First-principles data

MnFe (110) (P4/mmm), 8.6 Å slab
functional: SevenNet-0 (machine-learned potential)
surface energy: 1.64 J/m2

InGa2ScN4 (11-20) (P3m1), 5.0 Å slab
functional: PBEsol
mean distance to the nearest neighbour: 1.947 Å
distance between the film's outermost nuclei: 3.645 Å
shortest distance between two atoms: 1.853 Å